{"compound": "CGe2Si4Sn", "space_group": "No. 8", "method": "r2SCAN meta-GGA", "ΔE_f [eV/atom]": 0.34}
{"compound": "ReS4W", "space_group": "No. 59", "method": "vdW-DF3-opt2", "ΔE_f [eV/atom]": -0.71}
{"compound": "Co2CuZr2", "space_group": "No. 127", "method": "PET-OMat-S (machine-learned potential)", "ΔE_f [eV/atom]": -0.25}
{"compound": "Ag4NbPd10Ta", "space_group": "No. 65", "method": "DFT (PBEsol)", "ΔE_f [eV/atom]": -0.30}
{"compound": "Ba2CaSSe3Sr", "space_group": "No. 1", "method": "r2SCAN meta-GGA", "ΔE_f [eV/atom]": -2.35}
{"compound": "BaCa3N2Sb2Sr2", "space_group": "No. 69", "method": "PET-OMat-S (machine-learned potential)", "ΔE_f [eV/atom]": -0.96}
{"compound": "Bi2Cs2O5", "space_group": "No. 1", "method": "DFT (PBEsol)", "ΔE_f [eV/atom]": -1.26}
{"compound": "Hf3Ni6Pt6Ti", "space_group": "No. 42", "method": "DFT (PBEsol)", "ΔE_f [eV/atom]": -0.83}
{"compound": "Cu2Ga3InTe8", "space_group": "No. 22", "method": "MACE-MPA-0 (machine-learned potential)", "ΔE_f [eV/atom]": -0.27}
{"compound": "AlO4W", "space_group": "No. 47", "method": "HSE06 hybrid DFT", "remark": "doubtful: it includes the strain energy of another functional's geometry", "ΔE_f [eV/atom]": -2.27}
{"compound": "Co8FeLuY2", "space_group": "No. 160", "method": "DFT (PBEsol)", "ΔE_f [eV/atom]": -0.17}
{"compound": "Sc5C", "space_group": "R-3m", "method": "r2SCAN+D3(BJ)", "remark": "doubtful: it includes the strain energy of another functional's geometry", "ΔE_f [eV/atom]": -0.27}
{"compound": "Nb2Ru", "space_group": "No. 164", "method": "MS1", "remark": "doubtful: it includes the strain energy of another functional's geometry", "ΔE_f [eV/atom]": -0.29}
{"compound": "Mo5Nb6Ru", "space_group": "No. 71", "method": "DFT (PBEsol)", "ΔE_f [eV/atom]": -0.17}
{"compound": "MgO4W", "space_group": "No. 88", "experimental value": "MgO4W (P2/c): formation enthalpy = -366.3 kcal/mol (298 K)", "method": "HSE06 hybrid DFT", "ΔE_f [eV/atom]": -2.34}
{"compound": "CN4Ti5", "space_group": "No. 139", "method": "HSE06 hybrid DFT", "remark": "doubtful: it includes the strain energy of another functional's geometry", "ΔE_f [eV/atom]": -1.70}
{"compound": "Se8SnTi2Zr", "space_group": "No. 10", "method": "PET-MAD-S 1.6 (machine-learned potential)", "remark": "doubtful: it includes the strain energy of another functional's geometry", "ΔE_f [eV/atom]": -1.11}
{"compound": "Pd2S3Se", "space_group": "No. 7", "method": "r2SCAN meta-GGA", "remark": "doubtful: it includes the strain energy of another functional's geometry", "ΔE_f [eV/atom]": -0.35}
{"compound": "Bi2HgSn", "space_group": "No. 225", "method": "PET-OMAD-S (machine-learned potential)", "ΔE_f [eV/atom]": 0.06}
{"compound": "AcLi2NaP2", "space_group": "No. 164", "method": "MS1", "ΔE_f [eV/atom]": -0.98}
{"compound": "AuMoZr2", "space_group": "No. 123", "method": "PET-OMAD-S (machine-learned potential)", "ΔE_f [eV/atom]": -0.37}
{"compound": "Nb2Rh", "space_group": "No. 140", "method": "r2SCAN meta-GGA", "ΔE_f [eV/atom]": -0.29}
{"compound": "Ti2CuH2", "space_group": "I4/mmm", "method": "HSE06 hybrid DFT", "remark": "doubtful: it includes the strain energy of another functional's geometry", "ΔE_f [eV/atom]": -0.32}
{"compound": "Ca2Cr3O8", "space_group": "No. 12", "method": "DFT (PBEsol)", "ΔE_f [eV/atom]": -2.37}
{"compound": "Ga3Pd2Sc6Sn", "space_group": "No. 107", "method": "DFT (PBEsol)", "ΔE_f [eV/atom]": -0.72}
{"compound": "Se2V", "space_group": "No. 194", "system": "two-dimensional (2D) nanosheet, layer count 1", "method": "HSE06+D3(BJ)", "remark": "doubtful: it includes the strain energy of another functional's geometry", "ΔE_f [eV/atom]": -0.67}
{"compound": "Co2Ni2Pt", "space_group": "No. 139", "method": "DFT (PBEsol)", "ΔE_f [eV/atom]": 0.00}
{"compound": "AuBa2O4", "space_group": "No. 139", "method": "r2SCAN meta-GGA", "ΔE_f [eV/atom]": -1.82}
{"compound": "As2CaGa2O7", "space_group": "No. 155", "method": "r2SCAN meta-GGA", "ΔE_f [eV/atom]": -1.99}
{"compound": "AsI6Li2Tl", "space_group": "No. 148", "method": "r2SCAN meta-GGA", "ΔE_f [eV/atom]": -0.91}
{"compound": "Ni4P2Ti", "space_group": "No. 136", "method": "PET-OMat-S (machine-learned potential)", "ΔE_f [eV/atom]": -0.70}
{"compound": "AsBi2In4P", "space_group": "No. 38", "method": "PET-OMAD-S (machine-learned potential)", "ΔE_f [eV/atom]": -0.02}